Calculated properties

With PBEsol, we obtain for Cu4Ge2TeSSe4 (space group Cm) (-3% biaxial strain in the (010) plane) (remark: doubtful: the gap is so narrow that the bands may be crossed or inverted) a theoretical bandgap of 0.02 eV.
Calculations on cubic LiTaRuSi (space group F4̄3m) with LDA+SOC yield a theoretical bandgap of 0.46 eV.
Calculations on cubic Nb₄CuTe₈ (space group F4̄3m) with HSE06 yield a theoretical bandgap of 0.00 eV.
With PBEsol, we obtain for NaNbO2 (space group P-6m2) a theoretical bandgap of 1.28 eV.
Calculations on tetragonal Ti₂MnPt₂CuGa₂ (space group P4̄m2) with PBEsol yield a theoretical bandgap of 0.00 eV.
With HSE06, we obtain for rhombohedral Gd₂C (space group R3̄m) (-3% uniaxial strain along [0001]) a theoretical bandgap of 0.00 eV.
With evGW0@r2SCAN, we obtain for triclinic CdAuF₅ (space group P1̄) a theoretical bandgap of 6.49 eV.
Calculations on AgCd2GaSe4 (space group Cm) (+1% biaxial strain in the (010) plane) with HSE06 yield a theoretical bandgap of 0.62 eV. Experimentally, unstrained AgCd2GaSe4 (phase not stated) has a band gap of 1.7 eV (293 K, approximate value).
Calculations on TaNbN2 (space group Pmma) with r2SCAN yield a theoretical bandgap of 0.00 eV.
With TPSSh, we obtain for tetragonal AuIn₃As₂S₂ (space group P4̄m2) (remark: doubtful: the run may have ended in a false, metastable or unconverged electronic or spin state) a theoretical bandgap of 0.27 eV.
Calculations on trigonal TiPt₂S₅Se (space group P3m1) (+1% biaxial strain in the (0001) plane) with LDA (remark: doubtful: the gap is so narrow that the bands may be crossed or inverted) yield a theoretical bandgap of 0.06 eV.
Calculations on Pb4GeS4Se (space group R3m) (on the lattice of Sn4GeS4Se) with HSE06 yield a theoretical bandgap of 0.36 eV.
Calculations on trigonal ZrSe₂O₆ (space group P3̄m1) (+3% biaxial strain in the (0001) plane, other dimensions held) with DSH yield a theoretical bandgap of 6.60 eV.
With HSE06, we obtain for cubic Ag₂HfSeO₆ (space group Fm3̄m) (remark: doubtful: two programs disagree under PBEsol) a theoretical bandgap of 3.29 eV.
With HSE06, we obtain for trigonal Co₇Ni₂ (space group P3̄1m) a theoretical bandgap of 0.00 eV.
With SCAN, we obtain for tetragonal Hf₅RhCo₄ (space group P4/mmm) a theoretical bandgap of 0.00 eV.